DFT results

α-zirconium (P6_3/mmc) was studied in CHGNet 0.3.0 (machine-learned potential), where its minimum optical phonon frequency ω_min at the Γ point (imaginary modes negative) equals 41.40 1/cm.
LuBa2Cu3O7 (Pmmm) was studied in PBEsol, where its V/N equals 13 Å3/atom.
chromium manganese silicide (CrMnSi2) (P2_1) (+2% uniaxial deformation along [010]) was studied in PBE, where its maximum first-shell bond length around manganese equals 2.846 Å and its average Poisson strain equals -0.464 %.
Within PBE, distrontium rhodate (Sr2RhO4) (I4/mmm) (under an applied pressure of 9 GPa) is found to have a lattice parameter along the a axis of 3.849 Å, a unit-cell parameter c of 12.47 Å, a crystal density of 6.153 g/cc, an avg. NN distance r_NN of 2.085 Å, a shortest Rh–X distance (X in the first shell) of 1.924 Å and a maximum first-shell bond length around rhodium of 2.040 Å. As measured, Sr2RhO4 (K2NiF4 type, I4/mmm) at ambient pressure has a = 3.85, c = 12.9 Å (sample not phase-pure, X-ray diffraction).
Within SevenNet-l3i5 (machine-learned potential), strontium lead titanium oxide (Sr2PbTiO6) (P4/mmm) is found to have a polycrystalline shear modulus in the Voigt-Reuss-Hill approximation of 74.39 GPa, a Hill-averaged Young's modulus of 186.9 GPa, a C11 of 245.1 GPa, a C12 of 71.40 GPa, a C13 of 66.84 GPa and a C33 of 247.7 GPa.
Nb5CN4 (R-3m) (under an applied pressure of 6 GPa) was studied in r2SCAN, where its V/N equals 11 Å3/atom.
Within PBEsol, ordered Hf0.5Ti0.5SiO4 (I-4m2) is found to have a crystal density of 5.538 g/cc, an avg. NN distance r_NN of 1.699 Å, a lattice parameter along the a axis of 6.451 Å, a unit-cell parameter c of 5.915 Å and an average Ti-site bond length (8 nearest neighbors) of 2.114 Å.
ordered Hf1.5Ti0.5AlC (P-3m1) (biaxially strained by +1.5% in the (0001) plane) was studied in r2SCAN, where its lattice strain perpendicular to the (0001) planes equals -0.707 %.
LaCeO3 (P3m1) (+2.4% biaxial strain in the (0001) plane, other dimensions held) was studied in PBEsol+D3(BJ), where its magnetic moment per atom equals 0.2 μB/atom.
germanium (Ge) (P6_3/mmc) was studied in PBEsol (remark: doubtful), where its average band velocity magnitude at E_F equals 12.45 10⁵ m/s.
Within revPBE+D3(BJ), HgSrPBr (Pmm2) (-1% uniaxial deformation along [010]) is found to have a strain energy of 0.378 meV/atom and a σ_uniaxial (tensile > 0) of -0.418 GPa.
Within AM05, ordered Zr0.25Ti0.75O2 (Pm) (-1% uniaxial deformation along [100]) is found to have a calculated E_g of 3.0 eV.